bare NiSi(010), in the setting Pnma, whose b is the shortest axis, surface Ni atom (bonded to 4 Si, and to Cl of the adsorbate; 0.3 Å above the adsorbate-free surface's top heavy atom; one of 2 alike) beside reacted SnCl4 (split into Cl2Sn (on Ni and Si) and 2 × Cl (on Si)), coverage 0.89 per nm²; RPBE ΔSCF on r²SCAN+rVV10 geometries (remark: its lab check passed, but had no case like this; the thin slab distorts; the surface is metastable, as it has a lower form; other products may be lower); Ni 2p3/2 relative binding energy (substrate line set to zero) -0.89 eV